{"formula": "β-FeB", "sg": "Pnma", "xc": "HSE06", "net magnetic moment [μB/atom]": 1.44, "experiment": "saturation moment per atom 0.56 μB (extrapolated to 0 K)"}